First-principles data

[r2SCAN] Hf3C2O [C2/m], (100) surface, 9.7 Å film: surface formation energy = 2.7 J m⁻²
[PBEsol] (10-10)-oriented TaFeB surface [#189], 15.3 Å thick: surface formation energy = 4.1 J m⁻²
[vdW-DF-cx] (101)-oriented AgF2 surface [#140], 6.1 Å thick: surface formation energy = 0.4 J m⁻²
[r2SCAN] Ga5P3As2 [C2], (100) surface, 17.5 Å film: surface formation energy = 1.3 J m⁻²
[r2SCAN] (10-10)-oriented ScPd6Sn2 surface [#189], 12.9 Å thick: surface formation energy = 1.2 J m⁻²
[HSEsol] (010)-oriented CoCu7 surface [#11], 3.7 Å thick (remark: doubtful: it includes the strain energy of another functional's geometry): surface formation energy = 1.8 J m⁻²
[HSE06] (110)-oriented Rb2LaOsO6 surface [#225], 9.0 Å thick (remark: doubtful: it includes the strain energy of another functional's geometry): surface formation energy = 0.6 J m⁻²
[LDA] (110)-oriented ZrNi5Al4 surface [#123], 4.1 Å thick (remark: doubtful: it includes the strain energy of another functional's geometry): surface formation energy = 2.0 J m⁻²
[PBEsol] (110)-oriented MnRhPtAl surface [#216], 4.3 Å thick: surface formation energy = 1.9 J m⁻²
[r2SCAN] (001)-oriented Au2Al surface [#62], 13.3 Å thick: surface formation energy = 1.2 J m⁻²
[r2SCAN] (001)-oriented Sr3ZnIn surface [#63], 8.5 Å thick (remark: doubtful: it includes the strain energy of another functional's geometry): surface formation energy = 0.5 J m⁻²
[MEAM (force field)] (100)-oriented CrFeCo2 surface [#119], 3.5 Å thick: surface formation energy = 2.0 J m⁻²